Formula & Symmetry & Theory & Result & lab value \\
\hline
ZrULi$_{4}$N$_{4}$ & P2/m & DFT-r2SCAN & largest site-resolved magnetic moment 1.43 μ_B; magnetization 0.00 T; magnitude of the spin polarization at the Fermi level 0.0 %; FM stabilisation energy against the most favourable competing order -3 meV per magnetic atom & - \\
Al$_{2}$Li$_{14}$Si$_{3}$ & R$\bar{3}$m & DFT-PBE & theoretical density 1.35 g/cm^3; ΔE vs. competing phases 15 meV per atom; cohesive energy E$_{c}$ 2.48 eV/atom; density of states at the Fermi level 0.16 per eV per atom & - \\
Be$_{5}$B$_{2}$C$_{2}$ & P3m1 & r²SCAN+rVV10 & calculated E$_{g}$^dir 2.59 eV & - \\
LiH$_{2}$PO$_{4}$ & P1 & r²SCAN+D4 & formation energy -1.95 eV/atom & LiH2PO4 (Pna21): formation enthalpy = -1586.6 kJ/mol (298 K) \\
AlYLi$_{6}$O$_{6}$ & R3 & DFT-r2SCAN & theoretical density 3.14 g/cm^3; ΔE vs. competing phases 150 meV per atom; cohesive energy E$_{c}$ 4.91 eV/atom & - \\
HgAgAsTe$_{3}$ & Cc & DFT-HSE06 & calculated bandgap energy 1.10 eV & - \\
Al$_{2}$BiRbO$_{6}$ & C2/m & DFT-HSE06 & calculated E$_{g}$^dir 4.23 eV & - \\
Cu$_{2}$BaSiSe$_{4}$ & I222 & r²SCAN+rVV10 & net magnetization 0.00 μB per atom & - \\
Ta$_{4}$As$_{2}$Te$_{3}$ & R3m & r²SCAN+rVV10 & theoretical density 10.92 g/cm^3; ΔE vs. competing phases 98 meV per atom; cohesive energy E$_{c}$ 5.65 eV/atom; density of states at the Fermi level 0.17 per eV per atom & - \\
TlBa2SbO6 & C2/m & DFT-r2SCAN & frequency of the softest optical mode at the Brillouin-zone center 45 cm-1; highest zone-centre vibrational wavenumber excluding the longitudinal-optical (LO) shift 702 cm-1 & - \\
Mn$_{3}$O$_{5}$ & C2/c & r²SCAN+U+rVV10 & theoretical density 5.02 g/cm^3; ΔE vs. competing phases 43 meV per atom; density of states at the Fermi level 0.23 per eV per atom & - \\
Ra2ThTiO6 & Fm-3m & DFT-r2SCAN & net magnetization 0.00 μB per atom & - \\